Simulation summary

Calculations on the Nᵢ–Sn(Hf) pair in m-HfO₂ (charge +2, spin 1/2, about C1 symmetry, nucleus: Hf with 7 O at 2.02 to 2.24 Å and 1 N at 2.60 Å, 2.6 Å from the atom with the most spin) with r2SCAN on HSE06 geometries (remark: the isotropic part lacks core polarization) yield an isotropic hyperfine coupling constant of ¹⁷⁷Hf of 9.44 MHz and an axial part (A∥ − A_iso)/2 of the ¹⁷⁷Hf hyperfine tensor of 0.72 MHz.

Calculations on non-polar orthorhombic (Pbcn) HfO2 with Sc on 3.12% of the cation sites and H on 1.56% of the anion sites (stress-free, one quasi-random Hf31ScO63H cell) with r2SCAN+rVV10 (remark: not checked against measurements) yield a smallest pseudocubic lattice constant of 4.904 Å, an intermediate edge length of the pseudocubic cell of 5.202 Å and a longest pseudocubic axis of 5.706 Å.

Calculations on Co substituting for Si at the coincidence interface of C54 TiSi2(001) with Si-terminated 3C-SiC(111) (one solute atom per 0.59 nm², matched at 3:7 surface cells, rotated by 10.7°, SiC strained by 1.6% and 1%, with a the shortest axis and c the longest) with DFT (r2SCAN) (remark: this method missed its lab check; an idealized interface, with no sites tried inside the SiC; includes a transfer of charge that parted faces wouldn't have) yield a ΔW_sep per solute atom (Rice-Wang), solute on the SiC fracture surface, negative for embrittlement of 2.13 eV and a shift in the work of separation per unit interface area due to segregation, for cleavage leaving the solute on SiC of 0.58 J/m2.

Calculations on ordered Pb-for-W substitution (1 per 16 W sites) in W (Im-3m, cubic) (neutral W₁₅Pb supercell, space group Pm-3m, uniaxial tension along [100], transverse stresses relaxed) with DFT (r2SCAN) yield a strain energy at 1% tensile strain of 1.7 meV atom⁻¹, a strain energy at 2.5% tensile strain of 10.4 meV atom⁻¹, a strain energy at 5% tensile strain of 38.6 meV atom⁻¹, a strain energy at 7.5% tensile strain of 79.7 meV atom⁻¹, a strain energy at 10% tensile strain of 128.5 meV atom⁻¹ and a strain energy at 12.5% tensile strain of 180.2 meV atom⁻¹.

Calculations on the ligand transfer F* + Zn(CH3)2 → CH3* + ZnF(CH3), which hands CH3 to a top La atom (originally bonded to 9 F) on (0001)-oriented LaF₃ surface (in-plane supercell area: 1.33 nm2) with r2SCAN+rVV10 (remark: the ligand ends on another atom) yield a carbon-lanthanum distance in the product between the atoms that were meant to bond of 3.62 Å.

Calculations on thermal ALD of Mo on Mo(110) from Mo(C6H6)2, then HCOOH (doses: 10 Pa for 2 s then 100 Pa for 10 s, with 5 s purges) with a mean-field microkinetic model on optB88-vdW//rev-vdW-DF2 (worse than guessing on published processes) (remark: this model missed its lab check; the model has no sink for the precursor's carbon, so any that stays limits growth; saturation is unsure, as dense layers rebuild the surface; unlimited, CVD-like growth from an endless supply of gas, with solid MoO2 favoured) yield a net GPC (Mo, 200 °C) of 180 atoms/nm².

Calculations on Ir(100) with adsorbed CCCH₂CH₂CH(C)O with rev-vdW-DF2 yield a smallest bond length between C of the adsorbate and Ir of the surface of 2.00 Å, a smallest bond length between O of the adsorbate and Ir of the surface of 2.00 Å, a maximum C-C bond length within the adsorbate of 1.55 Å and an intramolecular C–O bond length of the adsorbed species of 1.44 Å.

With harmonic transition-state theory on RPBE//rev-vdW-DF2, we obtain for SiH₃CH₃* → CH₃* + SiH₃* on the Si-terminated (10-11) surface of hexagonal MoSi₂ a log10(k_rev/s⁻¹) at 300 °C, per site at unit coverages of -7.7 and a log10 γ at 300 °C, γ = reaction probability per gas-surface collision of -21.7.

Calculations on the etch step *Al + *NH2 + HBr(g) → *Al-Br + NH3(g) (HBr turning NH2 into NH3; once the site has reacted with 1 HBr) on (OH + H)/AlN(10-10) (1 OH per top Al site, 1 H per top N site) (lateral cell size: 0.93 nm²) with r2SCAN+rVV10 (remark: the surface is metastable, as it has a lower form) yield a change in supercell dipole along the outward surface normal, from the pre-reaction surface to the post-reaction surface free of gaseous products of 0.03 e Å.

Calculations on Ta at the coincidence interface of Rh(111) with Ta-terminated WC-type TaN(0001) (one solute per 1.00 nm² of interface, lattice-matched at 16:13 surface cells with a 13.9° twist, mismatch strain of 1.5% and 1.5% taken up by TaN) with DFT-PBEsol (remark: not checked against measurements; an idealized interface, with no sites tried inside the TaN) yield a solute binding energy at the most stable site relative to a substitutional site in bulk Rh, negative if bound of 0.14 eV.

Calculations on an O atom (bonded to 3 Ga; 3.38 Å from the defect) at interstitial H (charge -1; as H on metal; nearest metals Ga at 1.6 Å, Ga at 1.8 Å, Ga at 2.9 Å, Ga at 3.1 Å and In at 3.2 Å) in a-In-Ga-O (cation ratio In:Ga = 1:2) with LAK on r2SCAN geometries (remark: such values missed their lab check; a learned potential made the glass; usually not the lowest form at this charge; includes a lasting rearrangement of the glass) yield a C_Q (e²qQ/h) of ¹⁷O of 5.82 MHz.

With r2SCAN+rVV10, we obtain for the reaction Y* + F* + Si(CH3)3(OCH3)(g) → Y(OCH3)* + SiF(CH3)3(g) at a top Y atom (originally bonded to 3 O and 3 F) on F-terminated bixbyite Y₂O₃(111) (3.1 F nm⁻²) (in-plane supercell area: 1.94 nm2) (remark: not checked against measurements) a reaction energy of the ligand's uptake of 0.02 eV.

Calculations on the reaction C3H7* → H* + C3H6(g) (β-hydride elimination; the group's β H atom goes to the Ge atom that bore the alkyl) at the two atoms of one dimer (Ge-C3H7 and Ge-H) on otherwise hydrogen-covered germanium (001)-(2×1) surface (2.56 nm² simulation cell) with rev-vdW-DF2//r2SCAN+rVV10 (remark: not checked against measurements) yield a reaction energy with products at infinite separation of 1.35 eV, an E_rxn, adsorbed final state, no desorption of 1.15 eV and an energy cost of desorbing the gaseous product from the surface of 0.21 eV.

Calculations on an As DB (backed by 2 Ga + 1 In) near the Al₂O₃/In₀.₅Ga₀.₅As(110) interface (1.0 Å into the In0.5Ga0.5As from interface 1, the upper (110) face of In0.5Ga0.5As against Al2O3, total charge 0, reaction: As• + NH3 → As-NH2 + H) with HISS (remark: one path at one site in one model; the released atom ends up bonded, not free; an end point may not be fully relaxed; more than one step, with one saddle converged; not checked against measurements) yield an activation energy of the reverse reaction of 1.02 eV.

With r2SCAN+rVV10 with HSE06 band edges, we obtain for Br on Sb's site in Al4Sb3As (P-43m) (an ordered alloy) (remark: spin-orbit coupling matters here, and is left out) a charge-state transition level (2+/0) referenced to the VBM of 0.91 eV and a charge-state transition level (2+/0) under the CBM of 0.52 eV.

Calculations on a Zn atom (bonded to 4 O; 2.71 Å from the defect) at an O vacancy (charge 0; the missing O was bonded to 2 In and 1 Zn; nearest metals Zn at 1.7 Å, In at 2.1 Å, In at 2.5 Å, Zn at 2.7 Å and In at 3.0 Å) in a-In-Zn-O (cation ratio In:Zn = 5:1) with LAK on r2SCAN geometries (remark: such values missed their lab check; a learned potential made the glass; it may ionize in a larger cell; the sign means little, as η is near 1) yield a ⁶⁷Zn quadrupole coupling constant (C_Q) of -19.9 MHz.

With PBEsol ΔSCF on r2SCAN+rVV10 geometries, we obtain for a surface Ta atom (bonded to 10 Ta, and to Cl of the adsorbate; level with the adsorbate-free surface's top heavy atom; one of 4 alike) beside the adsorbed product of the step BCl3 → BCl2* + Cl* on uncovered (110) face of tantalum (areal coverage of 0.81 per square nanometer) (remark: its lab check passed, but had no case like this; the product may have lower forms) a Ta 4f7/2 binding energy (referenced to the Fermi level, calibrated to one measured line) of 22.00 eV and a Ta 4f7/2 chemical shift referenced to the substrate's own Ta 4f7/2 line of 0.43 eV.

Calculations on iodine transfer from adsorbed HfI₄ to the Si-terminated HfSi(210) surface (b < c < a setting) to form adsorbed HfI₃ with harmonic transition-state theory on optB88-vdW//rev-vdW-DF2 (remark: the same calculation in rev-vdW-DF2 missed its lab check on barriers) yield a log10 of the forward rate constant in s⁻¹ at 200 °C of 10.2, a log10 of the forward rate constant in s⁻¹ at 300 °C of 10.6, a log10 of the forward rate constant in s⁻¹ at 400 °C of 10.8, a log10(k_rev/s⁻¹) at 300 °C, per site at unit coverages of 10.7 and a log10 γ at 300 °C, γ = reaction probability per gas-surface collision of 0.0.

Calculations on a shorted capacitor of wurtzite Al0.67Sc0.33N (0001) on Pt(111) and under Nb-ended NbN(111) (8 cation planes thick, ordered alloy with zigzag chains of the rarer cation, fcc Pt and rock-salt NbN strained to fit the film, abrupt single-domain model, polarized toward the top interface) with r2SCAN+rVV10 (remark: not checked against measurements; the top electrode is strained by up to 5.0%; a band edge is near the Fermi level in r2SCAN+rVV10, so carriers may spill into the film) yield a zero-field out-of-plane polarisation of the structure at the film centre, referenced to the layered hexagonal structure of 95.6 μC/cm² and a D-field in the middle of the film of 91.6 μC/cm².

With rev-vdW-DF2, we obtain for the reaction Ru(EtCp)(dmpd)* + O* → Ru(CH3C(CH2)CHC(CH2)CH2)(EtCp)* + OH* on Ru(10-15) (dmpd: 2,4-dimethylpentadienyl) (remark: this method missed its lab check; the barrier may be far too high, as the path may not begin at the reactant's lowest pose) a barrier height from the separately adsorbed reactants of 1.71 eV.

With harmonic transition-state theory on RPBE//rev-vdW-DF2, we obtain for the reaction Mo(C6H6)2* → Mo(cyclo[CCHCHCHCHCH])(C6H6)* + H* on Mo/N-terminated β-Mo2N(001) (remark: an adsorbate's ring lies on the surface, and has nearly left its metal) a log10(k_rev/s⁻¹) at 300 °C, per site at unit coverages of -6.0.

Calculations on As on Al's site in α-Al2O3 (R-3c) (net spin 1 μB at charge -3 and 0 μB at charge -4, in a metastable form at charge -4) with DFT (r2SCAN) (remark: one charge is never the lowest (negative U); an unsure charge correction; such barriers missed their lab check, and real ones can be far lower) yield a classical electron-capture energy barrier from the crossing of the configuration-coordinate curves, initial charge -3 of 0.25 eV and a Marcus-theory energy barrier to electron capture, initial charge -3 of 0.23 eV.

Calculations on substitutional Sn_Si near the interface of Si₄O₅N₂ with an Si(001) substrate (z = 1.2 Å into a-Si₄O₅N₂ (z = 0 at interface 2), bonding neighbors: 1 N, 3 O) with hybrid DFT (HSE06) (remark: one site in one model; shallow levels aren't counted; includes a wider rearrangement of the stack) yield a charge state stable for all Fermi levels in the Si band gap of 0.00 e.

Calculations on the aqueous cleavage of the Si-N bond of SiF3-NHSiH3 (a cluster model of silicon nitride) by H3PO4 (2 further explicit waters, etchant at 1 mol/L, an alternative to the lowest path found, associative path) with PBE0-D3(BJ)/SMD//B3LYP-D4 (remark: this method missed its lab check; ωB97M-V's Si-N barriers are far below those from measured etch rates) yield a Gibbs free energy of activation ΔG‡ at 25 °C for the greatest climb from the reactants or any previously reached minimum of 46.0 kJ mol⁻¹.